First-principles data

Within DFT (PBEsol), Ba2Sr4TiO8 (I4/mmm) (remark: doubtful: the cell and its end members may not have kept one structure) is found to have a ΔE_mix vs. Fm3̄m Sr₆TiO₈ and Fm3̄m Ba₆TiO₈ of 28.80 meV/atom.